Computed values

We ran DFT-r2SCAN on an In atom (bonded to 6 O; 2.88 Å from the defect) at interstitial H (charge -1; as a hydroxyl; nearest metals Zn at 2.6 Å, Zn at 2.7 Å, Zn at 2.8 Å, In at 2.9 Å and In at 3.3 Å) in melt-quenched amorphous InGaZnO4 (quench rate 270 K/ps) (remark: not checked against measurements; a learned potential made the glass; metals trap two of the electrons, and in HSE06 such forms are almost never as stable as charge +1; includes a lasting rearrangement of the glass; without the cell's charged background, about 0.2 eV higher per unit of positive charge; with the core hole its sign may differ) and found that its initial-state In 1s binding-energy shift (relative to its element's mean in the defect-free film) is -0.26 eV and its initial-state In 1s binding-energy shift (relative to the same atom without the defect) is 0.10 eV. We ran DFT-r2SCAN on an In atom (bonded to 6 O; to 5 O without the defect; 2.77 Å from the defect) at interstitial H (charge +1; as a hydroxyl; nearest metals Ga at 2.5 Å, Zn at 2.7 Å, In at 2.8 Å, Ga at 3.4 Å and Ga at 3.4 Å) in a-In–Ga–Zn–O with cation ratio In:Ga:Zn = 1:3:2 (remark: not checked against measurements; a learned potential made the glass; without the cell's charged background, about 0.2 eV higher per unit of positive charge; with the core hole its sign may differ) and found that its initial-state In 1s binding-energy shift (relative to its element's mean in the defect-free film) is 0.83 eV and its initial-state In 1s binding-energy shift (relative to the same atom without the defect) is 0.40 eV. We ran DFT-r2SCAN on an In atom (neighbours O at 2.03, 2.04 and 2.09 Å; H at 1.75 Å; nearest metal Zn at 3.21 Å; 1.75 Å from the defect) at interstitial H (charge -1; as H on metal; nearest metals In at 1.7 Å, In at 2.1 Å, Zn at 2.5 Å, In at 3.2 Å and In at 3.4 Å) in a-In–Ga–Zn–O with cation ratio In:Ga:Zn = 2:1:1 (remark: not checked against measurements; a learned potential made the glass; usually not the lowest form at this charge; includes a lasting rearrangement of the glass; without the cell's charged background, about 0.2 eV higher per unit of positive charge; with the core hole its sign may differ) and found that its initial-state In 1s binding-energy shift (relative to its element's mean in the defect-free film) is 0.26 eV and its initial-state In 1s binding-energy shift (relative to the same atom without the defect) is 0.04 eV. When an In atom (bonded to 5 O; 3.19 Å from the defect) at interstitial H (charge -1; as H on metal; nearest metals Ga at 1.6 Å, Ga at 2.1 Å, Ga at 3.1 Å, In at 3.2 Å and In at 3.2 Å) in a-In–Ga–Zn–O with cation ratio In:Ga:Zn = 3:1:1 is calculated with DFT-r2SCAN (remark: not checked against measurements; a learned potential made the glass; usually not the lowest form at this charge; without the cell's charged background, about 0.2 eV higher per unit of positive charge; with the core hole its sign may differ), the initial-state In 1s binding-energy shift (relative to its element's mean in the defect-free film) is -0.05 eV and the initial-state In 1s binding-energy shift (relative to the same atom without the defect) is -0.29 eV. We ran DFT-r2SCAN on an In atom (bonded to 5 O; 3.72 Å from the defect) at interstitial H (charge +1; as a hydroxyl; nearest metals Ga at 2.3 Å, In at 2.5 Å, Ga at 2.7 Å, Ga at 2.8 Å and In at 3.1 Å) in amorphous In-Ga oxide (In:Ga = 1:2) (remark: not checked against measurements; a learned potential made the glass; without the cell's charged background, about 0.2 eV higher per unit of positive charge; with the core hole its sign may differ) and found that its initial-state In 1s binding-energy shift (relative to its element's mean in the defect-free film) is -0.04 eV and its initial-state In 1s binding-energy shift (relative to the same atom without the defect) is 0.12 eV. When an In atom (bonded to 5 O; 3.14 Å from the defect) at interstitial H (charge -1; as a hydroxyl; nearest metals In at 2.5 Å, In at 2.5 Å, In at 2.8 Å, In at 3.0 Å and In at 3.1 Å) in amorphous In-Ga oxide (In:Ga = 3:1) is calculated with DFT-r2SCAN (remark: not checked against measurements; a learned potential made the glass; it may ionize in a larger cell; metals trap two of the electrons, and in HSE06 such forms are almost never as stable as charge +1; includes a lasting rearrangement of the glass; without the cell's charged background, about 0.2 eV higher per unit of positive charge; with the core hole its sign may differ), the initial-state In 1s binding-energy shift (relative to its element's mean in the defect-free film) is 0.02 eV and the initial-state In 1s binding-energy shift (relative to the same atom without the defect) is 0.24 eV. When an In atom (bonded to 5 O; 3.40 Å from the defect) at an O vacancy (charge 0; the missing O was bonded to 3 In; nearest metals In at 1.8 Å, In at 1.8 Å, In at 2.5 Å, In at 3.4 Å and In at 3.7 Å) in amorphous In2O3 is calculated with DFT-r2SCAN (remark: not checked against measurements; a learned potential made the glass; with the core hole its sign may differ), the initial-state In 1s binding-energy shift (relative to its element's mean in the defect-free film) is 0.21 eV and the initial-state In 1s binding-energy shift (relative to the same atom without the defect) is 0.01 eV. When an In atom (bonded to 5 O; to 6 O without the defect; 3.33 Å from the defect) at an O vacancy holding two H (charge +2; as one H on metal and a hydroxyl; the missing O was bonded to 3 In and 1 Ga; nearest metals Ga at 1.8 Å, In at 2.3 Å, In at 2.3 Å, In at 2.3 Å and In at 3.5 Å) in a-In–Ga–Zn–O with cation ratio In:Ga:Zn = 5:1:3 is calculated with DFT-r2SCAN (remark: not checked against measurements; a learned potential made the glass; without the cell's charged background, about 0.2 eV higher per unit of positive charge; with the core hole its sign may differ), the initial-state In 1s binding-energy shift (relative to its element's mean in the defect-free film) is 0.34 eV and the initial-state In 1s binding-energy shift (relative to the same atom without the defect) is 0.27 eV. When an In atom (bonded to 6 O; 3.10 Å from the defect) at interstitial H (charge +1; as a hydroxyl; nearest metals In at 2.5 Å, In at 2.6 Å, In at 2.8 Å, Ga at 3.1 Å and In at 3.1 Å) in amorphous In-Ga-Zn oxide (In:Ga:Zn = 4:1:1) is calculated with DFT-r2SCAN (remark: not checked against measurements; a learned potential made the glass; without the cell's charged background, about 0.2 eV higher per unit of positive charge; with the core hole its sign may differ), the initial-state In 1s binding-energy shift (relative to its element's mean in the defect-free film) is 0.19 eV and the initial-state In 1s binding-energy shift (relative to the same atom without the defect) is 0.05 eV. We ran DFT-r2SCAN on an In atom (bonded to 6 O; 3.84 Å from the defect) at an O vacancy (charge 0; the missing O was bonded to 3 In; nearest metals In at 1.3 Å, In at 1.9 Å, In at 2.5 Å, In at 3.6 Å and In at 3.6 Å) in a-In–Ga–Zn–O with cation ratio In:Ga:Zn = 10:1:1 (remark: not checked against measurements; a learned potential made the glass; includes a lasting rearrangement of the glass; with the core hole its sign may differ) and found that its initial-state In 1s binding-energy shift (relative to its element's mean in the defect-free film) is 0.28 eV and its initial-state In 1s binding-energy shift (relative to the same atom without the defect) is 0.16 eV. We ran DFT-r2SCAN on an In atom (bonded to 6 O; 2.93 Å from the defect) at interstitial H (charge -1; as H on metal; nearest metals In at 1.8 Å, In at 2.5 Å, In at 2.9 Å, In at 3.2 Å and Zn at 3.3 Å) in a-In–Ga–Zn–O with cation ratio In:Ga:Zn = 2:1:3 (remark: not checked against measurements; a learned potential made the glass; usually not the lowest form at this charge; without the cell's charged background, about 0.2 eV higher per unit of positive charge; with the core hole its sign may differ) and found that its initial-state In 1s binding-energy shift (relative to its element's mean in the defect-free film) is 0.14 eV and its initial-state In 1s binding-energy shift (relative to the same atom without the defect) is 0.12 eV. When an In atom (bonded to 6 O; 3.82 Å from the defect) at an O vacancy holding one H (charge +1; as H on metal; the missing O was bonded to 1 In, 1 Ga and 1 Zn; nearest metals Ga at 2.0 Å, Zn at 2.0 Å, In at 2.2 Å, In at 3.2 Å and In at 3.3 Å) in a-In–Ga–Zn–O with cation ratio In:Ga:Zn = 4:2:3 is calculated with DFT-r2SCAN (remark: not checked against measurements; a learned potential made the glass; includes a lasting rearrangement of the glass; without the cell's charged background, about 0.2 eV higher per unit of positive charge; with the core hole its sign may differ), the initial-state In 1s binding-energy shift (relative to its element's mean in the defect-free film) is -0.11 eV and the initial-state In 1s binding-energy shift (relative to the same atom without the defect) is -0.07 eV. When an In atom (bonded to 5 O and 1 H; to 6 O without the defect; 2.03 Å from the defect) at an O vacancy holding one H (charge +1; as H on metal; the missing O was bonded to 1 In and 2 Ga; nearest metals Ga at 1.7 Å, In at 2.0 Å, Ga at 2.8 Å, Ga at 2.9 Å and Ga at 3.3 Å) in a-In–Ga–Zn–O with cation ratio In:Ga:Zn = 2:3:1 is calculated with DFT-r2SCAN (remark: not checked against measurements; a learned potential made the glass; without the cell's charged background, about 0.2 eV higher per unit of positive charge; with the core hole its sign may differ), the initial-state In 1s binding-energy shift (relative to its element's mean in the defect-free film) is 0.70 eV and the initial-state In 1s binding-energy shift (relative to the same atom without the defect) is 0.43 eV. When an In atom (with a share of the trapped electrons; neighbours O at 2.10, 2.20, 2.30 and 2.40 Å; nearest metal Zn at 2.68 Å; 4.08 Å from the defect) at interstitial H (charge -1; as a hydroxyl; nearest metals Ga at 2.4 Å, Zn at 2.5 Å, Zn at 2.6 Å, Ga at 2.8 Å and Ga at 3.0 Å) in a-In–Ga–Zn–O with cation ratio In:Ga:Zn = 1:1:4 is calculated with DFT-r2SCAN (remark: not checked against measurements; a learned potential made the glass; it may ionize in a larger cell; metals trap two of the electrons, and in HSE06 such forms are almost never as stable as charge +1; without the cell's charged background, about 0.2 eV higher per unit of positive charge; with the core hole its sign may differ), the initial-state In 1s binding-energy shift (relative to its element's mean in the defect-free film) is -0.07 eV and the initial-state In 1s binding-energy shift (relative to the same atom without the defect) is -0.06 eV. When an In atom (with a share of the trapped electrons; neighbours O at 2.12, 2.19, 2.39 and 2.42 Å; nearest metal In at 3.10 Å; 1.85 Å from the defect) at an O vacancy (charge 0; the missing O was bonded to 3 In; nearest metals In at 1.8 Å, In at 1.9 Å, In at 2.5 Å, In at 3.2 Å and Zn at 3.5 Å) in a-In–Ga–Zn–O with cation ratio In:Ga:Zn = 2:1:2 is calculated with DFT-r2SCAN (remark: not checked against measurements; a learned potential made the glass; with the core hole its sign may differ), the initial-state In 1s binding-energy shift (relative to its element's mean in the defect-free film) is 0.21 eV and the initial-state In 1s binding-energy shift (relative to the same atom without the defect) is 0.15 eV. We ran DFT-r2SCAN on an In atom (bonded to 5 O and 1 H; to 5 O without the defect; 2.42 Å from the defect) at interstitial H (charge -1; as H on metal; nearest metals Ga at 1.6 Å, Ga at 2.4 Å, In at 2.4 Å, Zn at 2.5 Å and Zn at 3.2 Å) in a-In–Ga–Zn–O with cation ratio In:Ga:Zn = 1:1:2 (remark: not checked against measurements; a learned potential made the glass; usually not the lowest form at this charge; without the cell's charged background, about 0.2 eV higher per unit of positive charge; with the core hole its sign may differ) and found that its initial-state In 1s binding-energy shift (relative to its element's mean in the defect-free film) is -0.33 eV and its initial-state In 1s binding-energy shift (relative to the same atom without the defect) is 0.19 eV. When an In atom (bonded to 5 O; 2.60 Å from the defect) at interstitial H (charge -1; as a hydroxyl; nearest metals Zn at 2.4 Å, Zn at 2.4 Å, Zn at 2.6 Å, In at 2.6 Å and In at 2.7 Å) in a-In–Ga–Zn–O with cation ratio In:Ga:Zn = 3:1:2 is calculated with DFT-r2SCAN (remark: not checked against measurements; a learned potential made the glass; it may ionize in a larger cell; metals trap two of the electrons, and in HSE06 such forms are almost never as stable as charge +1; without the cell's charged background, about 0.2 eV higher per unit of positive charge; with the core hole its sign may differ), the initial-state In 1s binding-energy shift (relative to its element's mean in the defect-free film) is 0.10 eV and the initial-state In 1s binding-energy shift (relative to the same atom without the defect) is 0.12 eV. We ran DFT-r2SCAN on an In atom (bonded to 5 O; 2.69 Å from the defect) at interstitial H (charge +1; as a hydroxyl; nearest metals Zn at 2.4 Å, In at 2.6 Å, In at 2.7 Å, Zn at 2.8 Å and Ga at 2.9 Å) in amorphous In-Ga-Zn oxide (In:Ga:Zn = 2:2:1) (remark: not checked against measurements; a learned potential made the glass; without the cell's charged background, about 0.2 eV higher per unit of positive charge; with the core hole its sign may differ) and found that its initial-state In 1s binding-energy shift (relative to its element's mean in the defect-free film) is 0.17 eV and its initial-state In 1s binding-energy shift (relative to the same atom without the defect) is 0.23 eV. When an In atom (bonded to 6 O; 2.74 Å from the defect) at interstitial H (charge +1; as a hydroxyl; nearest metals Ga at 2.5 Å, Ga at 2.7 Å, In at 2.7 Å, In at 2.7 Å and Ga at 2.8 Å) in amorphous In-Ga oxide (In:Ga = 1:1) is calculated with DFT-r2SCAN (remark: not checked against measurements; a learned potential made the glass; without the cell's charged background, about 0.2 eV higher per unit of positive charge; with the core hole its sign may differ), the initial-state In 1s binding-energy shift (relative to its element's mean in the defect-free film) is -0.12 eV and the initial-state In 1s binding-energy shift (relative to the same atom without the defect) is 0.12 eV. We ran DFT-r2SCAN on an In atom (bonded to 6 O; 3.32 Å from the defect) at an O vacancy holding one H (charge +1; as H on metal; the missing O was bonded to 1 In and 2 Ga; nearest metals Ga at 2.1 Å, Ga at 2.5 Å, In at 3.1 Å, Ga at 3.2 Å and Ga at 3.6 Å) in amorphous ternary oxide containing indium and gallium in a mole ratio of 2 to 1 (remark: not checked against measurements; a learned potential made the glass; without the cell's charged background, about 0.2 eV higher per unit of positive charge; with the core hole its sign may differ) and found that its initial-state In 1s binding-energy shift (relative to its element's mean in the defect-free film) is 0.41 eV and its initial-state In 1s binding-energy shift (relative to the same atom without the defect) is 0.28 eV. We ran DFT-r2SCAN on an In atom (with a share of the trapped electrons; neighbours O at 2.19, 2.25, 2.25, 2.28 and 2.31 Å; nearest metal Ga at 2.76 Å; 1.67 Å from the defect) at an O vacancy (charge 0; the missing O was bonded to 1 In, 2 Ga and 1 Zn; nearest metals Ga at 1.6 Å, In at 1.7 Å, Ga at 2.5 Å, Zn at 2.6 Å and In at 3.8 Å) in a-In–Ga–Zn–O with cation ratio In:Ga:Zn = 1:2:1 (remark: not checked against measurements; a learned potential made the glass; with the core hole its sign may differ) and found that its initial-state In 1s binding-energy shift (relative to its element's mean in the defect-free film) is 0.09 eV and its initial-state In 1s binding-energy shift (relative to the same atom without the defect) is 0.34 eV. When an In atom (bonded to 5 O and 1 H; to 6 O without the defect; 2.05 Å from the defect) at an O vacancy holding one H (charge +1; as H on metal; the missing O was bonded to 3 In and 1 Zn; nearest metals Zn at 2.1 Å, In at 2.1 Å, In at 2.6 Å, In at 3.1 Å and In at 3.2 Å) in amorphous In-Zn oxide (In:Zn = 1:2) is calculated with DFT-r2SCAN (remark: not checked against measurements; a learned potential made the glass; without the cell's charged background, about 0.2 eV higher per unit of positive charge; with the core hole its sign may differ), the initial-state In 1s binding-energy shift (relative to its element's mean in the defect-free film) is 0.06 eV and the initial-state In 1s binding-energy shift (relative to the same atom without the defect) is 0.36 eV. When an In atom (bonded to 5 O; 3.66 Å from the defect) at an O vacancy (charge +2; the missing O was bonded to 2 In and 2 Zn; nearest metals In at 2.5 Å, Zn at 2.6 Å, Zn at 2.6 Å, Zn at 2.6 Å and In at 2.7 Å) in a-In–Ga–Zn–O with cation ratio In:Ga:Zn = 5:1:6 is calculated with DFT-r2SCAN (remark: not checked against measurements; a learned potential made the glass; without the cell's charged background, about 0.2 eV higher per unit of positive charge; with the core hole its sign may differ), the initial-state In 1s binding-energy shift (relative to its element's mean in the defect-free film) is 0.05 eV and the initial-state In 1s binding-energy shift (relative to the same atom without the defect) is 0.07 eV. We ran DFT-r2SCAN on an In atom (bonded to 5 O; 3.91 Å from the defect) at interstitial H (charge -1; as H on metal; nearest metals In at 1.9 Å, In at 2.0 Å, In at 2.2 Å, In at 3.2 Å and Zn at 3.3 Å) in amorphous ternary oxide containing indium and zinc in a mole ratio of 5 to 1 (remark: not checked against measurements; a learned potential made the glass; usually not the lowest form at this charge; without the cell's charged background, about 0.2 eV higher per unit of positive charge; with the core hole its sign may differ) and found that its initial-state In 1s binding-energy shift (relative to its element's mean in the defect-free film) is 0.29 eV and its initial-state In 1s binding-energy shift (relative to the same atom without the defect) is -0.12 eV.